Relaxed structures from a DFT study of these cases:
- an As vacancy with added 2 H near the interface of Al2O3 on cation-terminated In0.5Ga0.5As(001)
- an As vacancy near the interface of Al2O3 on cation-terminated In0.5Ga0.5As(001)

They can include metastable forms and reference structures, such as a clean host or a free molecule. Learned potentials proposed many of the starting structures, and made any amorphous part.

A periodic cell (Al58As47Ga28H4In28O98, charge +1), relaxed in r2SCAN:
263
Lattice="11.849 0 0 0 11.7451 0 0.4268 0.5867 31.418" pbc="T T T"
In 0.478 0.123 0.05
In 6.527 5.636 0.014
Ga 9.102 3.144 0.099
O 7.892 10.602 0.135
Ga 2.666 3.326 0.243
In 11.45 6.596 0.269
In 6.147 0.062 0.468
Ga 2.914 9.168 0.843
Ga 8.988 9.277 0.849
As 4.398 4.74 1.526
As 7.667 1.811 1.665
As 10.271 4.71 1.666
As 7.548 7.465 1.748
As 1.697 1.668 1.827
As 1.564 7.465 1.83
As 10.568 10.779 1.885
As 4.434 10.618 2.005
In 0.062 3.212 3.125
In 5.94 3.263 3.082
Ga 9.04 0.359 3.227
Ga 3.12 6.081 3.195
Ga 8.898 6.068 3.246
In 6.012 8.954 3.286
In 0.097 9.109 3.315
Ga 3.023 0.338 3.394
As 1.705 4.628 4.643
As 7.657 10.525 4.63
As 4.483 1.783 4.724
As 10.329 1.826 4.727
As 7.542 4.616 4.703
As 4.355 7.581 4.747
As 10.317 7.561 4.681
As 1.706 10.532 4.801
In 6.058 0.226 6.137
In 0.11 6.115 6.128
Ga 8.977 9.056 6.136
In 11.907 0.292 6.169
Ga 3.056 3.201 6.155
Ga 8.938 3.209 6.194
In 5.995 6.119 6.178
Ga 3.045 9.066 6.239
As 1.692 1.739 7.636
As 10.341 4.665 7.632
As 7.607 7.604 7.631
As 10.327 10.522 7.626
As 7.612 1.702 7.665
As 4.404 4.645 7.65
As 1.671 7.579 7.668
As 4.443 10.54 7.654
Ga 8.984 0.228 9.111
Ga 3.059 0.268 9.088
In 5.999 3.173 9.116
In 11.925 3.184 9.108
Ga 3.046 6.098 9.101
Ga 8.976 6.127 9.084
In 6.007 9.045 9.121
In 11.91 9.062 9.111
As 4.397 1.722 10.611
As 10.36 1.689 10.599
As 1.675 4.654 10.591
As 7.61 4.659 10.572
As 4.425 7.526 10.579
As 10.351 7.545 10.589
As 7.61 10.511 10.586
As 1.675 10.557 10.553
Ga 3.015 9.017 11.933
In 6.05 0.28 12.044
Ga 8.984 3.184 12.011
Ga 8.959 9 12.004
In 11.993 0.278 12.106
Ga 3.026 3.202 12.057
In 6.012 6.073 12.104
In 11.962 6.106 12.095
As 4.396 10.455 13.35
As 10.343 10.46 13.433
As 7.615 1.796 13.527
As 1.678 7.654 13.533
As 1.705 1.808 13.648
As 4.365 4.62 13.599
As 10.374 4.587 13.553
As 7.659 7.525 13.552
Ga 3.06 11.852 14.83
Ga 9.026 11.979 14.819
In 5.976 9.05 14.852
Ga 9.016 6.016 15.034
Ga 3.104 6.244 14.963
In 11.783 8.974 15.021
In 5.98 3.191 15.093
In 11.753 3.045 15.172
H 2.128 5.636 16.155
As 7.646 10.534 16.18
As 4.691 1.222 16.312
As 1.602 10.545 16.29
As 4.555 7.552 16.428
As 10.326 1.387 16.578
H 0.36 4.211 16.649
As 7.689 4.519 16.565
As 10.453 7.32 16.621
Ga 2.897 8.902 17.544
Ga 8.88 8.999 17.58
In 0.727 5.775 17.696
In 6.47 6.431 17.829
Ga 8.932 2.797 18.013
O 1.485 7.719 18.133
In 6.479 11.905 18.096
In 0.454 12.076 18.093
Ga 3.471 1.9 18.182
O 1.646 2.056 18.543
O 7.431 8.158 18.462
O 7.903 1.49 18.945
O 4.448 3.238 18.997
H 9.747 3.679 18.99
O 3.148 9.934 18.979
O 8.754 10.217 19.1
O 3.458 5.975 19.446
O 4.065 0.799 19.626
O 0.772 4.684 19.562
Al 0.902 8.312 19.662
O 5.881 10.472 19.678
Al 4.641 4.777 19.769
O 6.129 5.789 19.805
Al 7.271 9.346 19.801
O 11.302 9.274 19.778
Al 1.204 2.996 19.986
O 11.697 11.715 20.027
Al 4.087 10.819 20.103
Al 10.17 10.698 20.151
O 11.81 7.072 20.58
Al 4.43 2.264 20.709
Al 8.031 1.478 20.774
O 11.53 2.55 20.757
O 2.251 8.281 20.826
O 6.301 2.177 20.938
Al 3.154 6.8 20.915
O 9.61 0.548 21.11
O 2.62 2.978 21.059
Al 0.482 5.524 21.11
O 7.168 8.252 21.222
O 4.796 4.026 21.402
Al 6.221 6.711 21.357
Al 10.895 8.42 21.425
O 8.588 3.124 21.478
O 9.511 9.645 21.467
Al 11.472 0.895 21.653
O 3.245 10.595 21.748
Al 10.33 3.306 21.885
Al 6.754 3.696 21.93
O 2.132 5.648 21.87
O 4.568 6.94 21.948
O 7.392 11.915 21.943
O 10.976 4.95 22.119
O 4.348 1.145 22.205
Al 2.168 9.241 22.338
O 1.303 0.941 22.38
Al 3.069 4.122 22.422
O 6.958 5.456 22.368
O 9.835 7.431 22.479
O 0.339 9.119 22.474
Al 8.431 8.608 22.553
Al 6.033 1.068 22.652
Al 9.017 11.497 22.821
Al 2.89 12.034 22.85
O 10.89 11.476 23.034
O 11.055 2.33 23.183
O 6.554 2.702 23.376
Al 10.307 6.035 23.431
O 1.626 3.782 23.591
O 2.865 8.107 23.551
O 4.163 4.784 23.684
O 8.555 9.997 23.727
Al 1.116 2.078 23.782
Al 3.82 6.591 23.795
Al 11.86 10.276 23.808
O 8.872 1.203 23.937
O 7.592 7.718 23.87
O 1.857 10.384 23.992
Al 7.304 6.011 24.05
O 8.986 5.198 24.215
O 6.22 0.466 24.401
O 2.834 1.3 24.356
O 11.764 6.379 24.393
Al 7.372 1.792 24.624
Al 1.198 5.137 24.719
O 5.293 6.83 24.723
Al 10.352 1.699 24.874
Al 2.431 9.001 25.023
Al 8.189 8.959 25.142
O 12.126 1.474 25.207
Al 5.066 4.668 25.223
O 6.83 4.804 25.243
O 2.642 5.985 25.229
O 11.056 9.584 25.209
O 6.377 9.563 25.417
O 9.493 7.597 25.562
O 10.279 3.381 25.747
Al 8.577 4.161 25.698
Al 11.422 7.795 25.678
Al 3.723 1.479 25.886
Al 5.42 8.171 25.896
Al 6.106 11.238 25.882
O 4.658 3.042 25.951
O 7.868 2.546 26.08
O 1.272 8.345 26.151
O 3.748 8.787 26.153
O 9.778 0.52 26.257
O 1.064 4.328 26.296
O 4.598 11.824 26.552
O 8.622 9.728 26.718
Al 10.316 10.529 26.691
Al 0.763 1.074 26.827
O 4.558 5.377 26.883
Al 2.648 5.132 27.008
O 11.178 6.588 27.029
O 12.12 11.198 27.043
O 2.418 1.513 27.12
Al 11.444 3.692 27.078
Al 9.411 6.67 27.057
O 6.618 7.48 27.066
O 8.772 5.052 27.246
O 6.973 12.079 27.218
Al 8.496 1.288 27.368
Al 2.625 8.133 27.546
Al 4.885 3.683 27.721
O 11.57 2.093 27.852
O 1.949 6.491 27.954
Al 7.665 8.847 28.05
Al 5.635 6.344 28.105
O 3.131 3.838 28.197
O 10.854 9.465 28.203
O 4.204 7.597 28.341
O 6.306 4.625 28.446
Al 12.143 6.232 28.433
O 6.095 9.716 28.447
Al 5.439 12.139 28.368
O 4.936 2.119 28.469
O 8.855 2.678 28.537
O 8.896 7.472 28.474
Al 0.389 10.44 28.604
Al 8.049 4.229 28.712
O 11.78 4.52 28.675
O 1.989 9.553 28.65
Al 3.102 1.981 28.757
O 9.259 12.059 28.814
Al 10.571 1.443 29.216
O 3.735 11.928 29.155
Al 5.207 8.573 29.414
Al 10.027 8.489 29.463
O 8.471 9.512 29.531
O 6.182 7.11 29.736
O 11.468 7.201 29.672
Al 3.043 10.489 29.748
O 11.773 11.799 29.702
Al 8.097 11.17 29.791
O 6.541 12.044 29.839
O 1.738 2.16 29.914
Al 0.651 3.562 30.019
O 8.336 4.753 30.432
O 10.908 2.7 30.564
O 4.184 9.38 30.567
H 4.135 3.281 30.683
O 1.497 4.676 31.073
O 10.479 8.809 31.189
O 2.142 10.777 31.231

A periodic cell (Al58As47Ga28H4In28O98, charge +1), relaxed in r2SCAN:
263
Lattice="11.849 0 0 0 11.7451 0 0.4268 0.5867 31.418" pbc="T T T"
In 6.534 5.644 0.015
In 0.482 0.119 0.061
Ga 9.104 3.148 0.102
O 7.888 10.602 0.148
Ga 2.677 3.328 0.245
In 11.449 6.607 0.275
In 6.144 0.07 0.472
Ga 2.918 9.171 0.845
Ga 8.992 9.283 0.858
As 4.399 4.756 1.511
As 7.663 1.824 1.656
As 10.269 4.721 1.661
As 7.546 7.475 1.742
As 1.7 1.677 1.824
As 1.563 7.474 1.826
As 10.568 10.793 1.88
As 4.427 10.631 2.001
In 0.064 3.226 3.111
In 5.938 3.281 3.067
Ga 9.039 0.379 3.212
Ga 3.123 6.095 3.178
Ga 8.896 6.083 3.237
In 6.01 8.968 3.273
In 0.099 9.125 3.306
Ga 3.021 0.354 3.39
As 1.707 4.649 4.615
As 7.655 10.547 4.602
As 4.481 1.808 4.705
As 10.325 1.849 4.705
As 7.536 4.637 4.686
As 4.348 7.598 4.726
As 10.312 7.583 4.662
As 1.699 10.553 4.788
In 6.062 0.252 6.106
In 11.9 0.318 6.147
Ga 3.055 3.233 6.128
In 0.114 6.137 6.094
Ga 8.973 9.086 6.109
Ga 8.938 3.236 6.169
In 5.991 6.143 6.156
Ga 3.041 9.085 6.215
As 7.612 1.729 7.629
As 1.681 1.783 7.593
As 4.399 4.674 7.626
As 10.344 4.697 7.593
As 1.661 7.604 7.636
As 7.598 7.641 7.593
As 4.441 10.566 7.606
As 10.312 10.558 7.598
Ga 3.056 0.308 9.014
Ga 8.982 6.171 9.028
Ga 8.972 0.265 9.09
In 6 3.197 9.077
In 11.916 3.218 9.079
Ga 3.038 6.133 9.07
In 6.004 9.087 9.085
In 11.89 9.085 9.069
As 4.412 1.716 10.546
As 7.625 4.698 10.496
As 4.408 7.583 10.529
As 1.661 10.615 10.458
As 10.345 1.734 10.573
As 1.667 4.687 10.553
As 10.314 7.597 10.551
As 7.595 10.553 10.56
Ga 2.995 9.109 11.851
In 6.045 0.304 12.043
In 11.965 0.271 12.04
Ga 3.065 3.219 11.956
Ga 8.964 3.241 11.976
In 6.046 6.138 12
In 11.96 6.183 12.031
Ga 8.937 9.059 11.998
As 4.374 10.482 13.338
As 4.432 4.641 13.425
As 1.63 7.806 13.408
As 10.328 10.507 13.436
As 1.755 1.776 13.532
As 7.602 1.85 13.504
As 10.328 4.711 13.5
As 7.628 7.566 13.52
Ga 2.919 6.136 14.628
In 11.694 2.963 14.836
In 5.88 8.997 14.848
Ga 3.039 11.846 14.85
Ga 8.983 12.019 14.816
In 11.69 8.943 15.043
In 5.948 3.249 15.052
Ga 9.021 6.152 15.071
H 1.752 5.266 15.223
As 7.551 10.572 16.145
As 4.647 1.292 16.305
As 4.359 7.376 16.312
As 1.549 10.537 16.294
As 10.346 1.515 16.549
As 7.666 4.56 16.532
As 10.433 7.338 16.714
H 2.105 4.28 17.108
Ga 2.891 8.9 17.504
Ga 8.81 9.002 17.476
In 6.392 6.455 17.766
Ga 8.899 2.871 18.02
In 0.412 0.363 18.073
In 6.454 11.943 18.089
Ga 3.445 1.912 18.205
In 1.886 5.569 18.178
O 1.552 7.623 18.178
O 7.312 8.202 18.378
O 1.641 2.006 18.66
O 7.915 1.503 18.936
O 3.291 9.871 18.939
O 4.408 3.26 19.043
H 9.685 3.729 19.037
O 8.76 10.169 19.07
O 3.466 5.943 19.55
O 4.083 0.8 19.63
Al 0.875 8.217 19.67
O 5.918 10.517 19.704
O 0.871 4.605 19.783
Al 4.719 4.751 19.845
O 6.125 5.823 19.793
O 11.308 9.206 19.793
Al 7.262 9.341 19.757
O 11.681 11.662 20.005
Al 1.219 2.904 20.131
Al 10.164 10.634 20.124
Al 4.118 10.812 20.096
Al 4.444 2.237 20.746
O 11.844 7.024 20.677
Al 8.039 1.455 20.77
O 11.504 2.489 20.811
O 2.254 8.273 20.824
O 6.314 2.17 20.946
Al 3.171 6.826 21.035
O 9.607 0.509 21.107
O 2.664 2.921 21.163
O 7.199 8.247 21.191
Al 0.504 5.492 21.253
Al 6.269 6.711 21.362
O 8.596 3.091 21.515
O 4.829 4.012 21.454
Al 10.907 8.394 21.455
O 9.53 9.625 21.474
Al 11.456 0.823 21.636
O 3.233 10.591 21.729
Al 10.328 3.271 21.943
Al 6.79 3.668 21.965
O 2.184 5.656 21.979
O 4.622 6.933 21.971
O 7.401 11.905 21.958
O 4.372 1.101 22.224
O 10.969 4.915 22.198
Al 2.164 9.245 22.337
O 1.288 0.914 22.382
O 6.984 5.44 22.372
Al 3.092 4.091 22.494
O 9.835 7.416 22.502
Al 8.437 8.6 22.546
O 0.346 9.109 22.498
Al 6.049 1.037 22.68
Al 9.02 11.48 22.825
Al 2.888 12.022 22.853
O 10.891 11.457 23.04
O 11.057 2.326 23.249
O 6.561 2.676 23.403
Al 10.289 6.03 23.475
O 2.878 8.096 23.543
O 1.619 3.765 23.619
O 4.182 4.763 23.733
O 8.558 9.982 23.728
Al 1.089 2.056 23.793
Al 11.866 10.27 23.826
Al 3.815 6.568 23.85
O 7.585 7.708 23.86
O 8.882 1.178 23.958
O 1.869 10.379 23.995
Al 7.287 6.004 24.069
O 8.972 5.189 24.247
O 2.831 1.294 24.356
O 11.765 6.372 24.412
O 6.233 12.186 24.423
Al 7.384 1.765 24.649
Al 1.19 5.125 24.744
O 5.302 6.826 24.742
Al 10.353 1.687 24.908
Al 2.439 8.991 25.021
Al 8.187 8.947 25.141
O 12.129 1.442 25.232
O 2.634 5.979 25.246
O 11.057 9.579 25.223
Al 5.079 4.625 25.26
O 6.83 4.788 25.263
O 6.381 9.549 25.425
O 9.492 7.584 25.56
Al 8.575 4.149 25.721
Al 11.424 7.791 25.689
O 10.279 3.371 25.777
Al 3.717 1.457 25.894
Al 5.423 8.164 25.913
Al 6.11 11.219 25.904
O 4.663 3.012 25.979
O 7.871 2.533 26.099
O 1.278 8.337 26.149
O 3.749 8.777 26.155
O 9.776 0.51 26.285
O 1.064 4.318 26.319
O 4.597 11.806 26.562
O 8.622 9.715 26.72
Al 10.314 10.519 26.705
Al 0.765 1.058 26.852
O 4.555 5.356 26.896
Al 2.646 5.119 27.031
O 11.176 6.588 27.041
O 2.42 1.5 27.132
Al 11.444 3.679 27.102
Al 9.408 6.664 27.064
O 6.623 7.465 27.074
O 12.121 11.182 27.06
O 6.973 12.069 27.235
O 8.768 5.048 27.262
Al 8.493 1.281 27.394
Al 2.622 8.124 27.549
Al 4.883 3.666 27.75
O 11.572 2.081 27.872
O 1.945 6.484 27.965
Al 5.636 6.332 28.113
Al 7.661 8.839 28.053
O 3.129 3.824 28.216
O 10.846 9.458 28.213
O 4.204 7.586 28.338
Al 12.138 6.226 28.446
O 6.083 9.708 28.434
Al 5.436 12.122 28.381
O 4.936 2.104 28.495
O 6.302 4.615 28.462
O 8.893 7.468 28.48
O 8.848 2.674 28.556
Al 12.233 10.426 28.621
Al 8.047 4.225 28.727
O 11.776 4.515 28.691
O 1.984 9.536 28.657
Al 3.101 1.964 28.772
O 9.257 12.055 28.838
Al 10.575 1.43 29.238
O 3.729 11.912 29.159
Al 5.203 8.566 29.413
Al 10.019 8.483 29.472
O 8.459 9.505 29.538
O 6.182 7.109 29.736
O 11.461 7.199 29.679
O 11.772 11.786 29.715
Al 3.037 10.474 29.752
Al 8.094 11.163 29.807
O 6.533 12.024 29.849
O 1.735 2.148 29.922
Al 0.654 3.555 30.032
O 8.34 4.762 30.438
O 10.91 2.695 30.576
O 4.183 9.37 30.568
H 4.138 3.267 30.689
O 1.506 4.674 31.073
O 10.479 8.817 31.192
O 2.137 10.769 31.232

A periodic cell (Al58As47Ga28H4In28O98, charge +2, net moment 1 μB), relaxed in r2SCAN:
263
Lattice="11.849 0 0 0 11.7451 0 0.4268 0.5867 31.418" pbc="T T T"
In 0.489 0.123 0.036
Ga 9.11 3.146 0.088
O 7.897 10.602 0.135
Ga 2.67 3.329 0.234
In 11.462 6.603 0.258
In 6.154 0.067 0.462
Ga 2.927 9.171 0.833
Ga 9.001 9.283 0.84
As 4.406 4.752 1.519
As 7.677 1.816 1.663
As 10.28 4.721 1.659
As 7.56 7.471 1.739
As 1.709 1.67 1.823
As 1.575 7.471 1.829
As 10.577 10.79 1.879
As 4.44 10.627 2.003
In 0.074 3.225 3.115
In 5.953 3.28 3.076
Ga 9.052 0.372 3.229
Ga 3.135 6.091 3.197
Ga 8.913 6.084 3.244
In 6.029 8.966 3.278
In 0.112 9.123 3.31
Ga 3.034 0.351 3.397
As 1.718 4.639 4.639
As 7.667 10.541 4.629
As 4.494 1.804 4.72
As 10.342 1.847 4.723
As 7.557 4.634 4.699
As 4.369 7.602 4.743
As 10.326 7.586 4.678
As 1.718 10.544 4.8
In 6.075 0.253 6.144
In 0.127 6.138 6.128
In 11.923 0.316 6.174
Ga 3.071 3.22 6.172
Ga 8.955 3.236 6.204
In 6.014 6.144 6.183
Ga 8.992 9.082 6.153
Ga 3.061 9.084 6.253
As 1.708 1.755 7.643
As 10.362 4.695 7.631
As 7.623 7.627 7.637
As 10.342 10.557 7.632
As 7.628 1.731 7.665
As 4.421 4.676 7.652
As 1.682 7.602 7.669
As 4.457 10.569 7.654
Ga 3.076 0.287 9.119
Ga 9.004 0.27 9.136
In 6.023 3.21 9.134
In 11.943 3.211 9.123
Ga 3.057 6.125 9.12
Ga 9.007 6.163 9.105
In 6.021 9.078 9.137
In 11.926 9.096 9.127
As 10.378 1.734 10.618
As 4.411 1.764 10.613
As 1.69 4.683 10.599
As 7.653 4.688 10.575
As 4.429 7.561 10.582
As 10.379 7.582 10.604
As 7.626 10.55 10.585
As 1.683 10.583 10.578
Ga 3.013 9.029 11.976
Ga 8.984 9.054 12.023
In 6.071 0.325 12.053
In 12.011 0.326 12.143
Ga 3.031 3.228 12.083
Ga 9.026 3.241 12.064
In 6.058 6.127 12.086
In 11.979 6.127 12.129
As 4.389 10.513 13.337
As 7.642 1.834 13.531
As 7.671 7.585 13.537
As 10.377 10.497 13.453
As 4.441 4.637 13.567
As 10.396 4.655 13.616
As 1.677 7.661 13.598
As 1.693 1.879 13.683
Ga 9.076 0.303 14.835
In 6.034 9.17 14.821
Ga 3.049 11.897 14.832
Ga 3.281 6.322 14.907
In 6.015 3.215 15.12
Ga 9.065 6.157 15.086
In 11.712 8.947 15.1
In 11.834 3.206 15.3
As 7.668 10.63 16.18
As 4.694 1.242 16.303
H 2.588 5.528 16.287
As 1.575 10.569 16.267
As 4.63 7.669 16.402
As 10.361 1.483 16.589
As 7.733 4.553 16.556
H 0.647 4.321 16.711
As 10.456 7.344 16.749
Ga 2.904 8.964 17.508
Ga 8.87 9.03 17.527
In 6.51 6.46 17.791
In 1.665 5.578 17.95
Ga 8.935 2.833 18.054
O 1.552 7.682 18.101
In 6.479 11.924 18.115
In 0.426 12.071 18.091
Ga 3.468 1.858 18.183
O 7.419 8.193 18.435
O 1.654 2.012 18.584
O 7.903 1.508 18.957
O 4.405 3.239 18.98
O 3.196 9.945 18.958
H 9.71 3.716 19.056
O 8.753 10.236 19.081
O 3.358 5.887 19.392
O 4.096 0.792 19.627
O 0.84 4.594 19.63
Al 0.867 8.247 19.607
O 5.904 10.485 19.69
Al 4.652 4.749 19.762
O 6.058 5.837 19.76
O 11.299 9.236 19.753
Al 7.289 9.352 19.791
O 11.69 11.683 20.029
Al 1.213 2.902 20.056
Al 10.165 10.669 20.138
Al 4.112 10.811 20.108
O 11.816 7.023 20.573
Al 4.429 2.241 20.727
Al 8.025 1.463 20.783
O 11.512 2.509 20.779
O 2.235 8.255 20.773
O 6.293 2.175 20.944
Al 3.119 6.776 20.909
O 9.602 0.525 21.118
O 2.639 2.916 21.104
Al 0.468 5.479 21.13
O 7.169 8.242 21.206
Al 6.218 6.711 21.334
O 4.787 4.025 21.389
Al 10.897 8.386 21.404
O 9.512 9.607 21.44
O 8.58 3.102 21.502
Al 11.456 0.854 21.66
O 3.241 10.57 21.731
Al 10.319 3.275 21.907
Al 6.765 3.678 21.944
O 2.134 5.62 21.869
O 4.552 6.906 21.888
O 7.385 11.909 21.955
O 10.965 4.918 22.133
O 4.349 1.104 22.212
O 6.949 5.449 22.344
Al 2.159 9.216 22.298
O 1.292 0.912 22.382
Al 3.067 4.094 22.437
O 9.836 7.407 22.468
Al 8.436 8.59 22.538
O 0.337 9.096 22.456
Al 6.027 1.046 22.673
Al 9.008 11.492 22.83
Al 2.879 11.996 22.856
O 10.881 11.451 23.037
O 11.051 2.309 23.203
O 6.54 2.689 23.389
Al 10.294 6.019 23.434
O 2.86 8.081 23.516
O 1.62 3.762 23.592
O 4.167 4.761 23.682
O 8.561 9.981 23.712
Al 1.109 2.054 23.785
Al 3.808 6.565 23.799
Al 11.86 10.25 23.795
O 8.867 1.194 23.949
O 7.596 7.707 23.858
Al 7.281 6.005 24.04
O 1.86 10.366 23.968
O 8.969 5.184 24.207
O 2.829 1.276 24.357
O 11.758 6.361 24.389
O 6.218 12.2 24.417
Al 7.367 1.783 24.638
Al 1.189 5.12 24.718
O 5.301 6.829 24.684
Al 10.35 1.691 24.886
Al 2.434 8.978 24.994
Al 8.193 8.947 25.13
O 12.125 1.466 25.217
Al 5.066 4.622 25.218
O 6.822 4.79 25.234
O 2.637 5.971 25.214
O 11.059 9.57 25.203
O 6.384 9.553 25.408
O 9.494 7.584 25.551
Al 8.572 4.155 25.695
Al 11.422 7.782 25.669
O 10.276 3.376 25.751
Al 3.719 1.451 25.887
Al 5.426 8.159 25.87
Al 6.11 11.221 25.893
O 4.657 3.013 25.954
O 7.865 2.542 26.091
O 1.277 8.331 26.132
O 3.751 8.765 26.125
O 9.778 0.512 26.265
O 1.065 4.319 26.297
O 4.599 11.804 26.563
O 8.625 9.717 26.709
Al 10.32 10.518 26.684
Al 0.763 1.065 26.834
O 4.557 5.36 26.865
Al 2.648 5.121 27.004
O 11.177 6.582 27.025
O 12.12 11.188 27.039
O 2.419 1.5 27.125
Al 11.444 3.685 27.079
Al 9.41 6.663 27.05
O 6.617 7.469 27.05
O 8.767 5.047 27.241
O 6.975 12.071 27.226
Al 8.496 1.281 27.373
Al 2.626 8.126 27.527
Al 4.886 3.671 27.722
O 11.575 2.09 27.859
O 1.95 6.484 27.944
Al 7.666 8.84 28.04
Al 5.633 6.335 28.088
O 3.133 3.83 28.197
O 10.853 9.459 28.2
O 4.204 7.59 28.327
O 6.304 4.618 28.441
Al 12.145 6.229 28.426
O 6.096 9.711 28.438
Al 5.438 12.129 28.37
O 4.938 2.111 28.478
O 8.866 2.673 28.544
O 8.895 7.465 28.468
O 1.989 9.544 28.641
Al 0.388 10.434 28.6
Al 8.05 4.222 28.705
O 11.782 4.518 28.675
Al 3.104 1.972 28.756
O 9.257 12.054 28.821
Al 10.564 1.444 29.215
O 3.733 11.921 29.16
Al 5.206 8.566 29.401
Al 10.026 8.483 29.456
O 8.468 9.502 29.531
O 6.182 7.104 29.724
O 11.47 7.197 29.667
Al 3.04 10.478 29.74
O 11.775 11.796 29.698
Al 8.095 11.16 29.788
O 6.538 12.032 29.842
O 1.748 2.162 29.922
Al 0.655 3.561 30.015
O 8.339 4.752 30.427
O 10.913 2.699 30.568
O 4.186 9.371 30.561
H 4.152 3.295 30.685
O 1.497 4.675 31.077
O 10.488 8.811 31.183
O 2.144 10.769 31.229
In 6.966 6.226 31.412
